{"formula": "Nb2MoWS6Se2", "sg": "P1", "xc": "HSE06+D3(BJ)", "remark": "doubtful: it includes the strain energy of another functional's geometry", "energy of mixing from NbMoS3Se and NbWS3Se in the Cm structure [meV/atom]": -3.679}